Calculated properties

Crystal; Symmetry; measured; Functional; Elastic stiffness c44 [GPa]; ν (Hill average); Longitudinal wave velocity of the polycrystalline aggregate [km/s]; vt (polycrystal) [km/s]; Debye temperature ΘD from the average sound velocity [K]
tetragonal HfSnSe4; I-4; -; PET-OMAD-S (machine-learned potential); 12.01; 0.259; 2.000; 1.141; 120.8
zinc-blende ZnTe; -; C44 = 30.8 GPa (cubic), Poisson's ratio = 0.31, longitudinal speed of sound = 3.8 km/s (298 K), Debye temperature = 225 K (cubic, single crystal); PBEsol; 32.29; 0.299; 3.830; 2.050; 224.8